Simulation summary

[r2SCAN meta-GGA] amorphous InGaZnO4 quenched at 270 K/ps, Zn atom (bonded to 4 O at 1.92 to 2.07 Å), quenched sample no. 8, free of defects (remark: such values missed their lab check; a learned potential made the glass; the sign means little, as η is near 1): electric quadrupole interaction constant C_Q(⁶⁷Zn) = 20.7 MHz, EFG asymmetry parameter η = 0.93
[r2SCAN meta-GGA] In-Zn-O in the amorphous phase (In:Zn at. ratio 1:3), Zn atom (bonded to 4 O at 1.92 to 2.05 Å), quenched sample no. 1, free of defects (remark: such values missed their lab check; a learned potential made the glass): electric quadrupole interaction constant C_Q(⁶⁷Zn) = 17.3 MHz, EFG asymmetry parameter η = 0.47
[LAK on r²SCAN geometries] In-Zn-O in the amorphous phase (In:Zn at. ratio 1:1), Zn atom (bonded to 4 O; 2.61 Å from the defect) at an O vacancy holding two H (charge +2; as one H on metal and a hydroxyl; the missing O was bonded to 4 In; nearest metals In at 1.9 Å, In at 2.2 Å, In at 2.3 Å, In at 2.3 Å and Zn at 3.5 Å) (remark: such values missed their lab check; a learned potential made the glass): electric quadrupole interaction constant C_Q(⁶⁷Zn) = -19.2 MHz